Calculated properties

Q: What does r²SCAN-D4/SMD//B3LYP-D4 with no outer waters give for the aqueous conversion of [WCl(OH)3(H2O)2] (distorted octahedral, triplet) to [WOCl(OH)(H2O)3] (octahedral, singlet) (mass-balanced with liquid-phase water) (remark: not checked against measurements)?
A: The ΔG°(25 °C) is 66.3 kJ/mol.

Task: estimate the ωB97M-V/SMD//B3LYP-D4 with 12 explicit outer waters and a learned potential's vibrations result for the aqueous conversion of [As(C4H3O6)(OH)]⁻ (trigonal pyramidal, singlet, ligand bound by 1 alcohol O and 1 carboxyl O, protonated at alcohol O) to [As(C4H3O6)(OH)(H2O)]⁻ (seesaw, singlet, ligand bound by 1 alcohol O and 1 carboxyl O, protonated at alcohol O) (balanced by liquid water; ligand, in any protonation state: L-tartrate) (remark: not checked against measurements; unsure by about 10 kJ/mol).
Answer: ΔG°(25 °C) 2.0 kJ/mol

Q: What does ωB97M-V/SMD//B3LYP-D4 with no outer waters give for the aqueous conversion of [Zr(H3SiO4)2(H2O)6]²⁺ (dodecahedral, singlet, ligand bound by 2 O, protonated at O ×6) to [Zr(H3SiO4)2(H2O)5]²⁺ (capped octahedral, singlet, ligand bound by 2 O, protonated at O ×6) (balanced by liquid water; ligand, in any protonation state: silicate) (remark: not checked against measurements)?
A: The ΔG°(25 °C) is -12.7 kJ/mol.

Q: What does ωB97M-V/SMD//B3LYP-D4 with no outer waters give for the aqueous conversion of [CeF4(OH)(H2O)2]⁻ (pentagonal bipyramidal, singlet) to [CeF4(OH)]⁻ (trigonal bipyramidal, singlet) (mass-balanced with liquid-phase water) (remark: not checked against measurements)?
A: The ΔG°(25 °C) is -5.4 kJ/mol.

Task: estimate the ωB97M-V/SMD//B3LYP-D4 with no outer waters result for the aqueous conversion of [Hf(C2H2O3)(H2O)6]²⁺ (dodecahedral, singlet, ligand bound by 1 alcohol O and 1 carboxyl O) to [Hf(C2H3O3)(OH)(H2O)4]²⁺ (pentagonal bipyramidal, singlet, ligand bound by 1 alcohol OH and 1 carboxyl O, protonated at coordinated alcohol O) (balanced by liquid water; ligand, in any protonation state: glycolate) (remark: not checked against measurements).
Answer: ΔG°(25 °C) -3.2 kJ/mol

Q: What does LC-ωPBE-D3(BJ)/SMD//B3LYP-D4 with no outer waters give for the aqueous conversion of [Pd(C3H3O4)(H2O)3]⁺ (square planar, singlet, ligand bound by 1 carboxyl O, protonated at carboxyl O) to [Pd(C3H3O4)(H2O)2]⁺ (square planar, singlet, ligand bound by 2 carboxyl O, protonated at carboxyl O) (balanced by liquid water; ligand, in any protonation state: malonate) (remark: not checked against measurements)?
A: The ΔG°(25 °C) is 5.3 kJ/mol.

Q: What does ωB97M-V/SMD//B3LYP-D4 with 12 explicit outer waters and a learned potential's vibrations give for the aqueous conversion of [Ce(C2O4)(OH)(H2O)5]⁺ (square antiprismatic, singlet, ligand bound by 2 carboxyl O) to [Ce(C2O4)(OH)(H2O)5]⁺ (dodecahedral, singlet, ligand bound by 2 carboxyl O) (ligand, in any protonation state: oxalate) (remark: not checked against measurements; unsure by about 10 kJ/mol)?
A: The ΔG°(25 °C) is 15.0 kJ/mol.

Q: What does LC-ωPBE-D3(BJ)/SMD//B3LYP-D4 with no outer waters give for the aqueous conversion of [Zr(C4H2O4)(OH)2(H2O)2] (distorted octahedral, singlet, ligand bound by 2 carboxyl O) to [Zr(C4H3O4)(OH)3(H2O)2] (octahedral, singlet, ligand bound by 1 carboxyl O, protonated at carboxyl O) (balanced by liquid water; ligand, in any protonation state: maleate) (remark: not checked against measurements)?
A: The ΔG°(25 °C) is 9.6 kJ/mol.